DFT results

## underdense amorphous InGaZnO4 of density 4.75 g/cm³, O atom (bonded to 2 In and 1 Ga; 3.64 Å from the defect) at an O vacancy (charge +2; the missing O was bonded to 1 In and 1 Ga; nearest metals In at 2.4 Å, Ga at 2.5 Å, In at 3.0 Å, Ga at 3.3 Å and Zn at 3.3 Å)
DFT (r2SCAN) results
remark: not checked against measurements; a learned potential made the glass; includes a lasting rearrangement of the glass; without the cell's charged background, about 0.2 eV higher per unit of positive charge; with the core hole its sign may differ
O 1s binding energy shift in the initial-state approximation, relative to the O mean in the pristine film: 0.43 eV
initial-state contribution to the O 1s binding energy shift, referenced to the same atom with no defect present: 0.78 eV